Simulation summary

formula  system  functional  remark  Gibbs energy of the reactant complex relative to the separated reactants (25 °C) [kJ/mol]  Gibbs energy of the first intermediate relative to the separated reactants (adduct, 25 °C) [kJ/mol]  Gibbs energy of the second transition state relative to the separated reactants (Ge-Sn breaks and 2 H transfers, 25 °C) [kJ/mol]  Gibbs energy of the second intermediate relative to the separated reactants (with the bond broken and a new group on the center, 25 °C) [kJ/mol]  Gibbs energy of the third transition state relative to the separated reactants (H transfer, 25 °C) [kJ/mol]  Gibbs energy of the product complex relative to the separated reactants (25 °C) [kJ/mol]
the aqueous cleavage of the Ge-Sn bond of GeF3-SnH3 (a cluster model of GeSn) by water  3 further explicit waters, in pure water, associative path  ωB97M-V/SMD//B3LYP-D4  this method missed its lab check  25.5  40.3  171.8  163.8  171.2  42.6